First-principles data

With PBE, we obtain for Mg2ZnO3 (space group C2/m) (biaxially strained by -1.5% in the (001) plane) a mean electron mass of 0.30 m_e.

Calculations on GeSi2O6 (space group C222) (-1% uniaxial strain along [100]) with r2SCAN yield a lattice constant a of 5.067 Å, a lattice constant b of 9.030 Å, a lattice constant c of 5.680 Å, a density of 2.873 g/cm³, a mean distance to the nearest neighbour of 1.620 Å and a shortest distance from Si to its first shell of neighbours of 1.604 Å.

Calculations on MoReTe4 (space group P-6m2) (at 4.5 GPa) with LDA yield a density of states within about 0.2 eV of the Fermi level of 0.561 states/eV per atom and a largest spin moment on one atom of 0.000 μB.

Calculations on beta-PdCu with LDA (VWN) yield a mean Fermi velocity of 3.674 10⁵ m/s.

With r2SCAN, we obtain for ScTaO4 (scandium orthotantalate) (space group Cmc2_1) (-1.2% uniaxial deformation along [100]) an energy relative to the unstrained cell of 1.120 meV/atom and a uniaxial stress, positive in tension of -2.233 GPa.

With SevenNet-l3i5 (machine-learned potential), we obtain for Y2TiAlO6 (space group P4/mmm) a shear modulus (Hill average) of 76.04 GPa, a Young's modulus (Hill average) of 202.9 GPa, an elastic constant C11 of 310.8 GPa, an elastic constant C12 of 174.0 GPa, an elastic constant C13 of 122.7 GPa and an elastic constant C33 of 373.9 GPa.

Calculations on NbPCl (space group P-6m2) (at 3 GPa) with PBE+D3(BJ) yield a density of states within about 0.4 eV of the Fermi level of 0.611 states/eV per atom.

Calculations on Mg2CdZnSe4 (space group Pm) (-1% uniaxial deformation along [100]) with r²SCAN+D3(BJ) yield an energy relative to the unstrained cell of 0.552 meV/atom and a uniaxial stress, positive in tension of -0.683 GPa.

With PBE, we obtain for HgZnSe2 (space group P3m1) (remark: doubtful: it includes the strain energy of another functional's geometry) an energy of formation of -0.4 eV/atom.

Calculations on Hf2ZrTiO8 (space group P-42m) with LDA+U yield a theoretical smallest direct gap of 3.615 eV.

Calculations on Sn4SSeTe2 (space group Pm) ((001) plane strained biaxially by +1.6%, remaining dimensions unchanged) with r2SCAN yield an energy relative to the unstrained cell of 2.722 meV/atom and a mean in-plane stress, positive in tension of 0.875 GPa.

With PET-MAD-S 1.6 (machine-learned potential), we obtain for TiTaC2 (space group R3m) (biaxially strained by -1% in the (0001) plane) a volume of 13 Å³/atom.

With r2SCAN, we obtain for CeYCo6B4 (space group P6/mmm) (biaxially strained by +3% in the (0001) plane) (remark: doubtful) an energy relative to the unstrained cell of 20.26 meV/atom.

With PBEsol, we obtain for In2Si2O7 (space group C2/m) (+2% biaxial strain in the (001) plane, other dimensions held) an energy relative to the unstrained cell of 9.634 meV/atom and a mean in-plane stress, positive in tension of 6.539 GPa.

With PBE+rVV10L, we obtain for TiTaS4 (space group P-6m2) a density of states within about 0.2 eV of the Fermi level of 0.535 states/eV per atom.

Calculations on Al4P2AsSb (space group P-42m) with PBE yield a lattice constant a of 5.738 Å, a lattice constant c of 5.747 Å, a density of 3.217 g/cm³, a mean distance to the nearest neighbour of 2.458 Å, a shortest distance from Al to its first shell of neighbours of 2.427 Å and a longest distance from Al to its first shell of neighbours of 2.606 Å.